According to HSE06 hybrid DFT, Bi2Hg3OF10 (space group P1) has a theoretical band gap of 4.3 eV.